Calculated properties

At the DFT-HSE06 level, Bi on Ge's site in cristobalite-like GeSe2 [I-42d] shows a distance from the Bi atom to its nearest neighbour, Se (charge +1) of 2.64 Å, a displacement of the Bi atom from the lattice site (charge +1) of 0.43 Å, a distance from the Bi atom to its nearest neighbour, Se (charge 0) of 2.69 Å, a displacement of the Bi atom from the lattice site (charge 0) of 0.08 Å, a distance from the Bi atom to its nearest neighbour, Se (charge -1) of 2.71 Å and a displacement of the Bi atom from the lattice site (charge -1) of 0.55 Å.